Simulation summary

[r²SCAN] SnAsSe3, sheet, two layers, parallel, Se over Se: density of states within about 0.2 eV of the Fermi level = 0.490 states/eV per atom